Calculated properties

| Formula | Symmetry | Functional | Enthalpy of formation [eV per atom] |
|---|---|---|---|
| Sr8NiZn2 | C2/m | r2SCAN+rVV10 | 0.01 |